Crystal	Symmetry	System	Method	Average outward displacement of the defect's nearest neighbors [Å]	Largest atomic shift in the host crystal [Å]
monoclinic Ge₂S₃Sb₆SnTe₉	Cm, monoclinic	point defect Vac_{Te} (q = 0) (site 6 of 6), 42 atoms per supercell	r2SCAN+rVV10	-0.296	0.579